DFT results

r²SCAN+rVV10 predicts that one Ir atom adsorbed on the Al(111) slab with an applied equibiaxial tensile strain of 3% has a nearest-neighbour distance to Al at the saddle point for the most facile hop of 2.31 Å, a height above the topmost atom of the clean surface at the saddle point of the lowest-barrier hop of 1.52 Å, a Bader charge at the saddle point of the lowest-barrier hop of -2.31 e and an unsigned Hirshfeld spin moment of the adatom in the transition state for the easiest hop of 0.00 Bohr magnetons.